Within LDA, the (11-20) surface of CdHgSeTe in P3m1 (4.4 Å film) is found to have a surface energy γ of 0.25 J/m2.
Within GGA-PBEsol, a (11-20)-oriented surface of rhombohedral Li2NbO6Sb in R-3 (10.3 Å film) is found to have a surface energy γ of 1.25 J/m2.
The (111) surface of L12 ScPd3 in Pm-3m (6.8 Å film) was studied in GGA-PBEsol, where its surface energy γ equals 1.77 J/m2.
A (11-20)-oriented surface of rhombohedral ordered Ta0.5Nb0.5C in R-3m (9.4 Å film) was studied in r2SCAN+SOC (remark: doubtful: it includes the strain energy of another functional's geometry), where its surface energy γ equals 3.27 J/m2.
Within LDA, a (100)-oriented surface of orthorhombic ordered In0.4Ga0.2Al0.4Sb in Imm2 (4.5 Å film) (remark: doubtful: it includes the strain energy of another functional's geometry) is found to have a surface energy γ of 0.51 J/m2.
The (100) surface of AuTlSe2 in I-4m2 (3.7 Å film) was studied in PET-MAD-S 1.6 (machine-learned potential), where its surface energy γ equals 0.21 J/m2.
The (100) surface of Ga4AlP5 in I-4m2 (5.8 Å film) was studied in RPBE (remark: doubtful: it includes the strain energy of another functional's geometry), where its surface energy γ equals 0.75 J/m2.
Within r²SCAN, a (0001)-oriented surface of rhombohedral BaPb3 in R-3m (14.3 Å film) (remark: doubtful: it includes the strain energy of another functional's geometry) is found to have a surface energy γ of 0.38 J/m2.
The (010) surface of PdNiSi2 in Pmmn (4.9 Å film) was studied in r²SCAN, where its surface energy γ equals 1.37 J/m2.
A (110)-oriented surface of orthorhombic Al2CuIr in Cmme (6.5 Å film) was studied in SevenNet-l3i5 (machine-learned potential), where its surface energy γ equals 1.25 J/m2.
A (11-20)-oriented surface of wurtzite AlN (9.3 Å film) was studied in PET-OMAD-S+D3(BJ) (machine-learned potential), where its surface energy γ equals 2.85 J/m2.
Within RPBE, a (001)-oriented surface of B20 CoSi in P2_13 (6.6 Å film) (remark: doubtful: it includes the strain energy of another functional's geometry) is found to have a surface energy γ of 1.66 J/m2.
Within GGA-PBEsol, a (001)-oriented surface of rutile GeO2 in P4_2/mnm (7.2 Å film) is found to have a surface energy γ of 2.30 J/m2.
Within GGA-PBEsol, a (010)-oriented surface of orthorhombic CoMnP2 in Pmn2_1 (15.3 Å film) (remark: doubtful) is found to have a surface energy γ of 3.07 J/m2.
A (11-20)-oriented surface of rhombohedral GeHg2Li4Mg in R3m (6.8 Å film) was studied in vdW-DF (remark: doubtful: it includes the strain energy of another functional's geometry), where its surface energy γ equals 0.77 J/m2.
A (110)-oriented surface of zinc-blende BP in F-43m (9.5 Å film) was studied in GGA-PBE, where its surface energy γ equals 1.95 J/m2.